{"compound": "two-layer pseudowollastonite (calcium metasilicate)", "method": "Boltzmann equation in r2SCAN", "average relative linewidth ⟨Γ/ω⟩ at 300 K from the r2SCAN phonon Boltzmann equation [%]": 8.51}
{"compound": "phospham", "space_group": "P2₁2₁2₁", "method": "Boltzmann equation in r2SCAN", "average relative linewidth ⟨Γ/ω⟩ at 300 K from the r2SCAN phonon Boltzmann equation [%]": 37.97}
{"compound": "Bi₂SnS₄", "space_group": "R3̄m", "method": "Boltzmann equation in r2SCAN+rVV10", "average relative linewidth ⟨Γ/ω⟩ at 300 K from the r2SCAN phonon Boltzmann equation [%]": 13.09}
{"compound": "Hg₄BeSe₅", "space_group": "I4̄", "method": "Boltzmann equation in r2SCAN+rVV10", "average relative linewidth ⟨Γ/ω⟩ at 300 K from the r2SCAN phonon Boltzmann equation [%]": 11.97}
{"compound": "KAuSe", "space_group": "Cmcm", "method": "Boltzmann equation in r2SCAN", "average relative linewidth ⟨Γ/ω⟩ at 300 K from the r2SCAN phonon Boltzmann equation [%]": 8.10}
{"compound": "MgHfN₂", "space_group": "I4₁/amd", "method": "Boltzmann equation in r2SCAN", "average relative linewidth ⟨Γ/ω⟩ at 300 K from the r2SCAN phonon Boltzmann equation [%]": 1.63, "orientationally averaged κ_lat at 300 K from r2SCAN [W/mK]": 15.3}
{"compound": "thallium vanadium sulfide", "space_group": "I4̄3m", "method": "Boltzmann equation in r2SCAN", "average relative linewidth ⟨Γ/ω⟩ at 300 K from the r2SCAN phonon Boltzmann equation [%]": 14.90}
{"compound": "Sr₃NpO₆", "space_group": "R3̄", "system": "temperature: 300", "method": "Boltzmann equation in r2SCAN", "average relative linewidth ⟨Γ/ω⟩ at 300 K from the r2SCAN phonon Boltzmann equation [%]": 2.10, "fraction of the phonon thermal conductivity carried by interband tunneling at 300 K (r2SCAN BTE) [%]": 5.05}
{"compound": "Bi₃AsTe₆", "space_group": "R3m", "method": "Boltzmann equation in r2SCAN+rVV10", "average relative linewidth ⟨Γ/ω⟩ at 300 K from the r2SCAN phonon Boltzmann equation [%]": 23.19}
{"compound": "rubidium tetracyanoplatinate(II)", "space_group": "Imma", "method": "Boltzmann equation in r2SCAN", "average relative linewidth ⟨Γ/ω⟩ at 300 K from the r2SCAN phonon Boltzmann equation [%]": 35.70}
{"compound": "Ag₃MgF₆", "space_group": "P2₁/c", "method": "Boltzmann equation in r2SCAN", "average relative linewidth ⟨Γ/ω⟩ at 300 K from the r2SCAN phonon Boltzmann equation [%]": 12.60}
{"compound": "ScIn₃S₆", "space_group": "I4₁/amd", "system": "temperature: 300", "method": "Boltzmann equation in r2SCAN", "average relative linewidth ⟨Γ/ω⟩ at 300 K from the r2SCAN phonon Boltzmann equation [%]": 2.70, "fraction of the phonon thermal conductivity carried by interband tunneling at 300 K (r2SCAN BTE) [%]": 13.00}
{"compound": "Y₂GaTe", "space_group": "R3̄m", "system": "temperature: 300", "method": "Boltzmann equation in r2SCAN", "average relative linewidth ⟨Γ/ω⟩ at 300 K from the r2SCAN phonon Boltzmann equation [%]": 1.10, "fraction of the phonon thermal conductivity carried by interband tunneling at 300 K (r2SCAN BTE) [%]": 1.82}
{"compound": "Ge5Te6", "space_group": "P-3m1", "system": "temperature: 300, grain: 20", "method": "Boltzmann equation in r2SCAN+rVV10", "average relative linewidth ⟨Γ/ω⟩ at 300 K from the r2SCAN phonon Boltzmann equation [%]": 2.44, "fraction of the phonon thermal conductivity carried by interband tunneling at 300 K (r2SCAN BTE) [%]": 13.53}
{"compound": "Ba₃SrTa₂O₉", "space_group": "P6₃/m", "method": "Boltzmann equation in r2SCAN", "average relative linewidth ⟨Γ/ω⟩ at 300 K from the r2SCAN phonon Boltzmann equation [%]": 11.17}
{"compound": "rutile titania", "system": "temperature: 300", "method": "Boltzmann equation in r2SCAN", "average relative linewidth ⟨Γ/ω⟩ at 300 K from the r2SCAN phonon Boltzmann equation [%]": 20.30}